DFT results

DFT (PBEsol) predicts that a Sn substitutional on In (Sn_In) in tetragonal cadmium indium selenide CdIn2Se4 (I4_1/amd) (1 of 8 replaced) has a mean density of states in a window of roughly ±0.4 eV centred on EF of 0.103 states/eV per atom.